## monoclinic barium metaniobate (space group C2/m)
r²SCAN results
isochoric specific heat at 298 K: 0.412 J/(g K)

## monoclinic Mg3FeO4 (space group P2_1/m)
r2SCAN+U results
isochoric specific heat at 298 K: 0.790 J/(g K)

## monoclinic RbAuBr2Cl2 (space group C2/c)
r2SCAN+rVV10 results
isochoric specific heat at 298 K: 0.279 J/(g K)

## orthorhombic NaHgPO4 (space group Cmcm)
r²SCAN results
isochoric specific heat at 298 K: 0.396 J/(g K)

## B2AsP (space group I-42d)
r²SCAN results
isochoric specific heat at 298 K: 0.493 J/(g K)

## SrHgGeSe4 (space group Ama2)
r2SCAN+rVV10 results
isochoric specific heat at 298 K: 0.247 J/(g K)

## monoclinic SrMoSiO5 (space group C2/c)
r2SCAN+U results
isochoric specific heat at 298 K: 0.492 J/(g K)

## beta-silver metavanadate (space group Cm)
r²SCAN results
isochoric specific heat at 298 K: 0.467 J/(g K)

## SmCuO2 (space group R-3m)
r²SCAN results
isochoric specific heat at 298 K: 0.335 J/(g K)

## CsLiCl2 (space group P4/nmm)
r2SCAN+rVV10 results
isochoric specific heat at 298 K: 0.447 J/(g K)

## orthorhombic MgGaRhO4 (space group Imma)
r²SCAN results
isochoric specific heat at 298 K: 0.483 J/(g K)

## tetragonal Ba5Nd8Mn4O21 (space group I4/m)
r2SCAN+U results
isochoric specific heat at 298 K: 0.341 J/(g K)

## rhombohedral Co3MnO8 (space group R-3m)
r2SCAN+U+rVV10 results
isochoric specific heat at 298 K: 0.561 J/(g K)

## tetragonal vanadyl molybdate (space group P4/n)
r2SCAN+U+rVV10 results
isochoric specific heat at 298 K: 0.553 J/(g K)

## orthorhombic sodium tellurate (space group Pbcn)
r²SCAN results
isochoric specific heat at 298 K: 0.568 J/(g K)

## tetragonal SrCa3Se4 (space group P4/mmm)
r2SCAN+rVV10 results
isochoric specific heat at 298 K: 0.365 J/(g K)